Calculated properties

W₂N in I4₁/amd, No. 141, freestanding 0.48-nm-diameter nanowire oriented along the [110] direction, 9 atoms per repeat, as W6N3
functional: PBEsol + non-self-consistent spin-orbit coupling on rescaled r²SCAN geometries
remark: partly reconstructed from the ideal cut; functionals differ widely on its moments
density of states at the Fermi level: 0.476 states/(eV atom)